## fresnoite-type Na<sub>2</sub>VO(P<sub>2</sub>O<sub>7</sub>)
r2SCAN+U results
largest atomic magnetic moment: 0.71 μB
volume magnetization μ<sub>0M</sub>: 0.00 T
energy gain of the FM state over the most stable alternative spin configuration: -1 meV per magnetic atom